First-principles data

(NO₂)(SO₃F) (R3m, No. 160) / the Bethe-Salpeter equation for an X-ray absorption spectrum (on r²SCAN's bands) / Bethe–Salpeter N 1s photoabsorption cross section at the lowest-energy peak 15.56 Mb
(NO2)MoOF5 (Cm) / the Bethe-Salpeter equation for an X-ray absorption spectrum (on r²SCAN's bands) / Bethe–Salpeter N 1s photoabsorption cross section at the lowest-energy peak 15.37 Mb
GeN2S2O8F6 (C2/m) / the Bethe-Salpeter equation for an X-ray absorption spectrum (on r²SCAN's bands) / Bethe–Salpeter N 1s photoabsorption cross section at the lowest-energy peak 15.5 Mb
MgBe₃NOF₉ (P3c1, No. 158) / the Bethe-Salpeter equation for an X-ray absorption spectrum (on r²SCAN's bands) / Bethe–Salpeter N 1s photoabsorption cross section at the lowest-energy peak 17.15 Mb
(NF3)(CF4) (P21/m) / the Bethe-Salpeter equation for an X-ray absorption spectrum (on r²SCAN's bands) / Bethe–Salpeter N 1s photoabsorption cross section at the lowest-energy peak 25.17 Mb
RbZn₂N₂O₂F₇ (C2/m, No. 12) / the Bethe-Salpeter equation for an X-ray absorption spectrum (on r²SCAN's bands) / Bethe–Salpeter N 1s photoabsorption cross section at the lowest-energy peak 17.01 Mb
MoNOF7 (Cm) / the Bethe-Salpeter equation for an X-ray absorption spectrum (on r²SCAN's bands) / Bethe–Salpeter N 1s photoabsorption cross section at the lowest-energy peak 8.16 Mb
CaAl₃(NO₂)F₁₂ (Cmcm, No. 63) / the Bethe-Salpeter equation for an X-ray absorption spectrum (on r²SCAN's bands) / Bethe–Salpeter N 1s photoabsorption cross section at the lowest-energy peak 15.39 Mb
Zn(N₃)₂ (P2₁/c, No. 14) / the Bethe-Salpeter equation for an X-ray absorption spectrum (on r²SCAN's bands) (remark: at one of N's 6 sites) / Bethe–Salpeter N 1s photoabsorption cross section at the lowest-energy peak 3.57 Mb
Si₂O₃(CN₂) (R32, No. 155) / the Bethe-Salpeter equation for an X-ray absorption spectrum (on r²SCAN's bands) / Bethe–Salpeter N 1s photoabsorption cross section at the lowest-energy peak 4.37 Mb
MgAl₃NOF₁₂ (Cm, No. 8) / the Bethe-Salpeter equation for an X-ray absorption spectrum (on r²SCAN's bands) / Bethe–Salpeter N 1s photoabsorption cross section at the lowest-energy peak 16.8 Mb
Zn(NO₃)₂ (R3̄, No. 148) / the Bethe-Salpeter equation for an X-ray absorption spectrum (on r²SCAN's bands) / Bethe–Salpeter N 1s photoabsorption cross section at the lowest-energy peak 7.15 Mb
LiBe₃NOF₈ (R3, No. 146), element: N / the Bethe-Salpeter equation for an X-ray absorption spectrum (on r²SCAN's bands) / Bethe–Salpeter N 1s photoabsorption cross section at the lowest-energy peak 15.51 Mb
ZnAlNOF₆ (Imma, No. 74) / the Bethe-Salpeter equation for an X-ray absorption spectrum (on r²SCAN's bands) / Bethe–Salpeter N 1s photoabsorption cross section at the lowest-energy peak 17 Mb